DFT results

When K2 Ni1 O2 (110) [I4/mmm, no. 139] (8.3 Å slab) is calculated with PBEsol, the largest spin moment on one atom is 1.221 μB.